DFT results

[DFT-PBE] dicobalt silicate (Fd-3m, cubic) (remark: doubtful: the average over energy may be far from the value at the Fermi level itself, and can even change the other way): D(E) averaged from about 0.4 eV below to about 0.4 eV above E_F = 0.577 states/eV per atom
[TPSS] CrMoN2 (P3m1, trigonal), ε_[1-100] = -2%, uniaxial: D(E) averaged from about 0.4 eV below to about 0.4 eV above E_F = 0.525 states/eV per atom, strain-induced change in total energy = 5.325 meV per atom, axial stress under uniaxial loading (tensile positive) = -9.579 GPa
[DFT-PBE] Ti3NbCo8 (R3m, rhombohedral), (11-20) biaxial strain, ε = +3%: D(E) averaged from about 0.4 eV below to about 0.4 eV above E_F = 1.525 states/eV per atom
[r2SCAN+rVV10+SOC] Ti4S2Se3Te3 (P3m1): D(E) averaged from about 0.4 eV below to about 0.4 eV above E_F = 0.539 states/eV per atom
[rSCAN] murashkoite (iron(III) phosphide): D(E) averaged from about 0.4 eV below to about 0.4 eV above E_F = 0.169 states/eV per atom, highest spin magnetic moment among all atomic sites = 1.073 μB [experiment: ordered moment = 0.41 μB (MnP type, for Fe, double helix)]
[MS2] Ni5CuSn6 (P-3m1, trigonal): D(E) averaged from about 0.4 eV below to about 0.4 eV above E_F = 0.453 states/eV per atom
[DFT-r2SCAN] chromium(III) nitride (I4/mmm, tetragonal) (remark: doubtful): D(E) averaged from about 0.4 eV below to about 0.4 eV above E_F = 0.102 states/eV per atom
[RPBE] Ta5TiC6 (Cmmm) (remark: doubtful): D(E) averaged from about 0.4 eV below to about 0.4 eV above E_F = 0.311 states/eV per atom
[PBE+D3(BJ)] W2MoReTe8 (Pm, monoclinic): D(E) averaged from about 0.4 eV below to about 0.4 eV above E_F = 0.362 states/eV per atom
[DFT-r2SCAN] Fe (I4/mmm): D(E) averaged from about 0.4 eV below to about 0.4 eV above E_F = 1.074 states/eV per atom, highest spin magnetic moment among all atomic sites = 2.539 μB [experiment: Fe (fcc, Fm-3m): ordered moment = 0.7 μB (for Fe, metastable fcc phase)]
[DFT-r2SCAN] Ca3Sn2Te7 (I4/mmm, tetragonal), at a pressure of 2 GPa: D(E) averaged from about 0.4 eV below to about 0.4 eV above E_F = 0.398 states/eV per atom
[PW91] Ni3CdGe4O8 (Pm) (remark: not the ground state): D(E) averaged from about 0.4 eV below to about 0.4 eV above E_F = 0.313 states/eV per atom, spin polarisation near the Fermi level = -72.19 %, highest spin magnetic moment among all atomic sites = 1.593 μB